Within r2SCAN+rVV10, the polar Pca2₁ phase of ZrO2 with 12.5 cat.% Y and compensating vacancies on 3.12% of O sites, the Y filling adjacent cation planes perpendicular to b in turn (stress-free, Zr28Y4O62 cell) (remark: the polar phase is strongly distorted) is found to have a lattice constant a of 5.251 Å, a lattice constant b of 5.123 Å and a lattice constant c of 5.124 Å.
Within r2SCAN+rVV10, Hf0.25Zr0.75O2 (polar orthorhombic Pca2₁) doped with Sr on 3.12% of the cation sublattice and charge-balanced by vacancies on 1.56% of O sites (stress-free, one quasi-random Zr24Hf7SrO63 cell) (remark: not checked against measurements) is found to have a lattice constant a of 5.272 Å, a lattice constant b of 5.056 Å and a lattice constant c of 5.097 Å.
Within LDA, w-Al0.67Sc0.33N:La with La at 12.5% of cation sites (stress-free, one quasi-random Al26Sc16La6N48 cell) (remark: not checked against measurements) is found to have a lattice constant a of 3.348 Å and a lattice constant c of 5.063 Å.
cubic SrTiO3 in No. 221 (cubic perovskite structure) was studied in RPBE (remark: in r2SCAN the structure is unstable, or nearly so, even before it's strained), where its lattice constant a equals 3.972 Å. Experimentally, it has a = 3.9 Å (cubic perovskite, ceramic, 298 K, powder XRD).
layered hexagonal (held flat) AlN with Ca on 16.7% of the cation sites and Zr on 16.7% of the cation sites (stress-free, one quasi-random Al32Ca8Zr8N48 cell) was studied in r2SCAN+rVV10 (remark: not checked against measurements), where its lattice constant a equals 3.480 Å and its lattice constant c equals 4.419 Å.
B2 ScCd in No. 221 was studied in r2SCAN, where its lattice constant a equals 3.522 Å. Measurements on it find a = 3.513 Å (CsCl type, 298 K).
Hf0.5Zr0.5O2 in the polar orthorhombic (Pca2₁) phase with anion-site N (3.12%) and compensating vacancies on 1.56% of the O sites ((001) film at 0% biaxial strain, one quasi-random Hf16Zr16O61N2 cell) was studied in r2SCAN (remark: not checked against measurements), where its lattice constant a equals 5.262 Å, its lattice constant b equals 5.053 Å and its lattice constant c equals 5.095 Å.
Within LDA, layered hexagonal (held flat) GaN with B on 16.7% of the cation sites (clamped to the wurtzite phase's (0001) plane at -3% biaxial strain, one quasi-random Ga40B8N48 cell) (remark: not checked against measurements) is found to have a lattice constant a of 2.957 Å and a lattice constant c of 5.917 Å.
Hf0.5Zr0.5O2 doped with 6.25% W (cation-site basis) in the polar orthorhombic Pca2_1 phase, with 3.12% cation vacancies (cation-site basis) as charge compensation (stress-free, one quasi-random Zr15Hf14W2O64 cell) was studied in PBEsol (remark: not checked against measurements), where its lattice constant a equals 5.245 Å, its lattice constant b equals 5.014 Å and its lattice constant c equals 5.045 Å.
rutile TiO2 with 2 Sc_Ti and 1 V_O per 8-f.u. cell (lowest arrangement found, stress-free, space group Imm2, the ideal rutile cell's axes a ≤ b) was studied in PBEsol (remark: not checked against measurements), where its lattice constant a equals 4.650 Å, its lattice constant b equals 4.650 Å, its lattice constant c equals 3.045 Å, its volume per formula unit equals 32.85 Å³ and its largest deviation of a cell angle from 90° equals 3.8 degrees.
Within PBEsol, co-substituted layered hexagonal Al0.75Sc0.25N (no buckling allowed) with Zn at a cation fraction of 2.08% and O at an anion fraction of 2.08% (stress-free, one quasi-random Al35Sc12ZnN47O cell) (remark: not checked against measurements) is found to have a lattice constant a of 3.403 Å and a lattice constant c of 4.248 Å.
Within r2SCAN+rVV10, wurtzite Al0.67Sc0.33N co-doped with Hf on 2.08% of cation sites and C on 2.08% of anion sites (stress-free, one quasi-random Al31Sc16HfCN47 cell) (remark: not checked against measurements) is found to have a lattice constant a of 3.284 Å and a lattice constant c of 4.969 Å.
wurtzite AlN with Sr on 4.17% of the cation sites and Zr on 4.17% of the cation sites (stress-free, one quasi-random Al44Sr2Zr2N48 cell) was studied in HSE06 (remark: not checked against measurements), where its lattice constant a equals 3.164 Å and its lattice constant c equals 5.019 Å.
zinc blende Al0.75Sc0.25N doped with Zr on 6.25% of cation sites, charge-compensated by cation vacancies on 2.08% of cation sites (stress-free, one quasi-random Al32Sc12Zr3N48 cell) was studied in r2SCAN (remark: not checked against measurements), where its lattice constant a equals 4.543 Å.
Within r2SCAN+rVV10, wurtzite GaN co-doped with Li (8.33% of cation sites) and Si (16.7% of cation sites) (stress-free, one quasi-random Ga36Si8Li4N48 cell) (remark: not checked against measurements) is found to have a lattice constant a of 3.136 Å and a lattice constant c of 5.105 Å.
Within HSE06, hexagonal wurtzite AlN with 8.33% anion-site As doping (stress-free, Al48N44As4 cell) (remark: not checked against measurements) is found to have a lattice constant a of 3.177 Å and a lattice constant c of 5.081 Å.
Within HSE06, w-Zn0.67Mg0.33O:Ca with Ca at 8.33% of cation sites (stress-free, one quasi-random Zn28Mg16Ca4O48 cell) (remark: not checked against measurements) is found to have a lattice constant a of 3.302 Å and a lattice constant c of 5.197 Å.
Pca2₁ ZrO2 with Ge on 3.12% and Ti on 3.12% of the cation sites (stress-free, one quasi-random Zr30GeTiO64 cell) was studied in LDA (remark: not checked against measurements), where its lattice constant a equals 5.215 Å, its lattice constant b equals 4.997 Å and its lattice constant c equals 5.018 Å.
Within HSE06, wurtzite AlN with Li on 8.33% of the cation sites and Ti on 16.7% of the cation sites (stress-free, one quasi-random Al36Ti8Li4N48 cell) (remark: not checked against measurements) is found to have a lattice constant a of 3.157 Å and a lattice constant c of 4.957 Å.
zinc blende Al0.67Sc0.33N doped with Ge on 6.25% of cation sites, charge-compensated by cation vacancies on 2.08% of cation sites (stress-free, one quasi-random Al28Sc16Ge3N48 cell) was studied in r2SCAN+rVV10 (remark: not checked against measurements), where its lattice constant a equals 4.542 Å.
Within r2SCAN, w-AlN:Sc with Sc at 8.33% of cation sites ((0001) film at -2% biaxial strain, one quasi-random Al44Sc4N48 cell) (remark: not checked against measurements) is found to have a lattice constant a of 3.082 Å and a lattice constant c of 5.062 Å.
Within PBEsol, wurtzite AlN with Zn on 16.7% of the cation sites and Zr on 16.7% of the cation sites ((0001) film at -3% biaxial strain, one quasi-random Al32Zn8Zr8N48 cell) (remark: not checked against measurements) is found to have a lattice constant a of 3.128 Å and a lattice constant c of 5.196 Å.
Within LDA, wurtzite GaN with Y on 8.33% of the cation sites ((0001) film at -2% biaxial strain, one quasi-random Ga44Y4N48 cell) (remark: not checked against measurements) is found to have a lattice constant a of 3.142 Å and a lattice constant c of 5.243 Å.
Within r2SCAN+rVV10, wurtzite Al0.67Sc0.33N with Ga on 8.33% of the cation sites ((0001) film at 0% biaxial strain, one quasi-random Al28Sc16Ga4N48 cell) (remark: not checked against measurements) is found to have a lattice constant a of 3.266 Å and a lattice constant c of 5.021 Å.